DFT results

compound; symmetry; method; theoretical band gap [eV]
BaPdSiGe2; I4mm; WC; 0.00
MoCd4; Im-3m; DFT-HSE06; 0.00
LiSr2AgO4; P4/mmm; r2SCAN+rVV10; 1.07
rhombohedral Re2GaC; R3m; HISS; 0.00